DFT results

| crystal | symmetry | system | theory | remark | result |
|---|---|---|---|---|---|
| ZrMoSn2S8 | C2/m | +2.4% uniaxial strain along [100] | DFT (r2SCAN) | - | mean atomic volume 23.6 Å3/atom |
| Ga3AlBAs5 | R3m | - | DFT (PBEsol) | - | VRH shear modulus G 45.30 GPa; polycrystalline Young's modulus (Hill) 113.5 GPa; C11 136.2 GPa; C12 46.86 GPa; C13 38.62 GPa; C33 170.9 GPa |
| Y2Cr2C3 | C2/m | - | AM05 | - | DOS near E_F (about ±0.2 eV) 0.670 states/eV per atom |
| beta-krypton(II) fluoride | P42/mnm | at 2 GPa | B1WC | - | theoretical lowest direct band-gap energy E_dir 4.982 eV |
| hexagonal chromium disilicide | - | +1.5% biaxial strain in the (0001) plane | PET-MAD-S 1.6 (machine-learned potential) | - | ΔE vs. the undeformed cell 6.110 meV per atom; mean biaxial stress (tension positive) 5.501 GPa |
| Sc2Ni2Ge3 | Cmcm | -1% biaxial strain in the (001) plane | hybrid DFT (HSE06) | - | DOS near E_F (about ±0.4 eV) 0.333 states/eV per atom |
| Ta2AgO6 | P-1 | - | DFT (r2SCAN) | doubtful: a missing or small moment may come from starting with too little spin, or none | DOS near E_F (about ±0.2 eV) 0.293 states/eV per atom |
| ordered CdSn0.5Ge0.5Bi2 | Ama2 | - | DFT (r2SCAN) | - | formation enthalpy 0.13 eV per atom |
| Zr2W3Cr | R-3m | - | DFT (r2SCAN) | - | mean atomic volume 17.6 Å3/atom |
| Mn4VFeSn2N2 | I4/mmm | on the lattice of Mn4VFeGe2N2 | DFT (PBEsol) | doubtful | net magnetic moment μ 0.36 μ_B/atom |
| MgLa3Ce3Sn | P-4m2 | - | DFT (PBEsol) | - | mean atomic volume 28.4 Å3/atom |
| ordered In0.5Ga0.5Sb0.5As0.5 | Pm | - | PET-MAD-S 1.6 (machine-learned potential) | - | mean atomic volume 28.6 Å3/atom |
| SbTe3 | Cmcm | - | HISS+SOC | - | DOS near E_F (about ±0.2 eV) 0.341 states/eV per atom |
| Ru6CoAu | Pm-3 | on the lattice of Ru6CoCu | DFT (PBEsol) | doubtful | net magnetic moment μ 0.14 μ_B/atom |
| La5KS8 | I-4 | - | SevenNet-l3i5 (machine-learned potential) | - | B_0 64 GPa |
| RuCo2NiAl2 | P3m1 | - | DFT (r2SCAN) | doubtful | B_0 196 GPa |